Computed values

Q: What does DFT-PBEsol give for a neutral Mg interstitial in Mg14AgSb in P-6m2 (32-atom cell, from the pure elements)?
A: The E_f is 1.23 eV.

Task: estimate the DFT (LDA) result for a neutral B vacancy defect (next to 1 As and 3 Sb) in rhombohedral B₂SbAs in R3m (relative to the pure elements, supercell of 32 atoms) (remark: doubtful: it includes the strain energy of another functional's geometry).
Answer: E_f 0.81 eV

Task: estimate the PET-OMat-S+D3(BJ) (machine-learned potential) result for a neutral Nb vacancy defect in rhombohedral Cu₃NbSe₃S in R3m (relative to the pure elements, supercell of 32 atoms).
Answer: E_f 5.03 eV

Task: estimate the DFT-PBEsol result for a neutral O interstitial in O3-NaCoO2 in R-3m (28-atom cell, from the pure elements).
Answer: E_f 1.76 eV

Q: What does vdW-DF-cx give for a neutral S vacancy defect in sphalerite (zinc sulfide) (32-atom host supercell, Zn-rich regime) (remark: doubtful: it includes the strain energy of another functional's geometry)?
A: The E_f is 2.32 eV.

Q: What does DFT (r2SCAN) give for a neutral Se vacancy defect (site 2 of 3) in monoclinic ordered SnS₁.₂₅Se₀.₇₅ in Pm (relative to the pure elements, supercell of 24 atoms) (remark: doubtful: it includes the strain energy of another functional's geometry)?
A: The E_f is 1.43 eV.

Q: What does PET-OMAD-S (machine-learned potential) give for a neutral Se vacancy defect in a sheet of ordered In₀.₅Ga₀.₅Se₀.₅Te₀.₅ (relative to the pure elements, supercell of 36 atoms)?
A: The E_f is 2.99 eV.

Q: What does DFT-PBEsol give for a neutral Si vacancy defect (site 3 of 3) in rhombohedral Ti₂Si₃C₅ in R3m (relative to the pure elements, supercell of 40 atoms) (remark: doubtful: the cell, or its vacuum, may be too small for this result)?
A: The E_f is 5.53 eV.

Q: What does PET-OMat-S+D3(BJ) (machine-learned potential) give for neutral antisite Se on the Mg sublattice in trigonal ordered Mg₀.₅Cd₀.₅Se in P3m1 (relative to the pure elements, supercell of 36 atoms)?
A: The E_f is 4.12 eV.

Task: estimate the DFT-PBE result for a neutral S-on-Se antisite in Zn2SSe in P-4m2 (32-atom cell, from the pure elements).
Answer: E_f -0.20 eV

Task: estimate the MACE-MPA-0+D3(BJ) (machine-learned potential) result for a neutral Br self-interstitial in SiS2-type beryllium bromide (30-atom host supercell, Be-rich regime).
Answer: E_f 2.88 eV

Q: What does DFT-PBE give for a neutral Ni vacancy in Ni2B in I4/mcm (24-atom cell, B-rich) (remark: doubtful: it includes the strain energy of another functional's geometry)?
A: The E_f is 0.92 eV.

Q: What does PET-OMat-S (machine-learned potential) give for a neutral Mg vacancy defect in orthorhombic ordered MgGa₁.₅Al₀.₅O₄ in Imm2 (relative to the pure elements, supercell of 28 atoms)?
A: The E_f is 8.43 eV.

Task: estimate the DFT (LDA) result for a neutral S vacancy defect (site 1 of 6) in trigonal MgCd₃Zn₂S₆ in P3m1 (relative to the pure elements, supercell of 36 atoms) (remark: doubtful: it includes the strain energy of another functional's geometry).
Answer: E_f 3.96 eV

Task: estimate the DFT-PBE result for a neutral Al-on-Ga antisite (site 2 of 3) in InGa3AlAs5 in Cm (30-atom cell, from the pure elements) (remark: doubtful).
Answer: E_f -0.26 eV

Q: What does DFT-PBE give for a neutral Ta-on-Pb antisite in Pb2ScTaO6 in Amm2 (30-atom cell, from the pure elements) (remark: doubtful)?
A: The E_f is 1.14 eV.

Task: estimate the DFT-PBEsol result for a neutral As vacancy defect in monoclinic In₃Sb₂As in P2₁ (relative to the pure elements, supercell of 24 atoms) (remark: doubtful: it includes the strain energy of another functional's geometry).
Answer: E_f 2.42 eV

Q: What does PET-OMat-S (machine-learned potential) give for neutral antisite S on the Hg sublattice in rhombohedral ordered Hg₀.₅Zn₀.₅S in R3m (relative to the pure elements, supercell of 28 atoms)?
A: The E_f is 2.42 eV.

Q: What does DFT-PBEsol give for neutral antisite Si on the Mg sublattice (site 2 of 2) in tetragonal ordered MgSn₀.₅Si₀.₅N₂ in I-4 (relative to the pure elements, supercell of 40 atoms)?
A: The E_f is 2.23 eV.

Q: What does DFT-PBEsol give for a neutral N vacancy defect (site 7 of 8) in monoclinic ordered Ge₀.₅Si₂.₅N₄ in Pm (relative to the pure elements, supercell of 28 atoms) (remark: doubtful)?
A: The E_f is 3.49 eV.

Q: What does r2SCAN+D3(BJ) give for a neutral Se vacancy (site 1 of 4) in WMoS2Se2 in P3m1 (36-atom cell, from the pure elements)?
A: The E_f is 2.95 eV.

Q: What does PBE+D3(BJ) give for a neutral W vacancy defect (site 1 of 3) in triclinic NbW₃S₂Se₆ in P1 (relative to the pure elements, supercell of 24 atoms)?
A: The E_f is 4.83 eV.

Task: estimate the r2SCAN+rVV10 result for neutral antisite Se on the Pt sublattice in trigonal ZrPtS₂Se₂ in P3m1 (relative to the pure elements, supercell of 24 atoms) (remark: doubtful: it includes the strain energy of another functional's geometry).
Answer: E_f 2.19 eV

Q: What does DFT-PBEsol give for a neutral Hf vacancy defect (4-fold site) in tetragonal ordered Hf₀.₇₅Ti₀.₂₅O₂ in I-42m (relative to the pure elements, supercell of 24 atoms) (remark: doubtful)?
A: The E_f is 17.09 eV.